Computed values

| Compound | Space group | Case | Method | Remark | Result |
|---|---|---|---|---|---|
| Ca₂SrSn₂O₇ | I4/mmm | - | r2SCAN+D3(BJ) | - | lowest optical phonon frequency at Γ (imaginary shown as negative) -75.54 cm⁻¹; mean electronic dielectric constant ε∞ 3.690; directionally averaged long-wavelength refractive index 1.921; birefringence n∥ − n⊥ relative to the optic axis 0.022 |
| TiGe₂ | I4/mmm | - | HSEsol | - | lowest optical phonon frequency at Γ (imaginary shown as negative) 129.3 cm⁻¹ |
| InSc₂Zr | P4/mmm | - | PET-MAD-S 1.6 (machine-learned potential) | - | lowest optical phonon frequency at Γ (imaginary shown as negative) 99.77 cm⁻¹ |
| Cs₂CaCl₄ | I4/mmm | - | r2SCAN | - | lowest optical phonon frequency at Γ (imaginary shown as negative) 38.89 cm⁻¹ |
| SnPtS₃Se | Cm | +3% uniaxial strain parallel to [001] | MACE-MPA-0+D3(BJ) (machine-learned potential) | - | lowest optical phonon frequency at Γ (imaginary shown as negative) 85.82 cm⁻¹ |
| Ge₃Se₂Te | P2₁/m | - | MACE-MPA-0 (machine-learned potential) | doubtful: the cell's symmetry or starting geometry may have kept it from a lower structure | lowest optical phonon frequency at Γ (imaginary shown as negative) -55.49 cm⁻¹ |
| Na2AgBr3 | Immm | on the lattice of Na2AgCl3 | r2SCAN | - | lowest optical phonon frequency at Γ (imaginary shown as negative) 42.41 cm⁻¹; mean electronic dielectric constant ε∞ 3.658; directionally averaged long-wavelength refractive index 1.912 |
| Co2HfSi2 | I4/mmm | +2.4% shear strain between [100] and [001] | r2SCAN | - | lowest optical phonon frequency at Γ (imaginary shown as negative) 135.5 cm⁻¹ |